Calculations on orthorhombic MgZn2S3 in Cmc2_1 with derived from first-order quasi-harmonic phonons in HSE06 (with r2SCAN's k-mesh correction) yield a thermal expansion mismatch (HSE06 mean α_L at 300 K vs. 17 × 10⁻⁶/K) of 10.47 ppm/K.

With derived from first-order quasi-harmonic phonons in HSE06 (with r2SCAN's k-mesh correction), we obtain for cubic La3YO6 in Ia-3 a thermal expansion mismatch (HSE06 mean α_L at 300 K vs. 17 × 10⁻⁶/K) of 9.10 ppm/K.

Calculations on rhombohedral MgZrO3 in R3c with derived from first-order quasi-harmonic phonons in HSE06 (with r2SCAN's k-mesh correction) yield a thermal expansion mismatch (HSE06 mean α_L at 300 K vs. 17 × 10⁻⁶/K) of 9.00 ppm/K.

With derived from first-order quasi-harmonic phonons in HSE06 (with r2SCAN's k-mesh correction), we obtain for AlAs a thermal expansion mismatch (HSE06 mean α_L at 300 K vs. 17 × 10⁻⁶/K) of 12.95 ppm/K.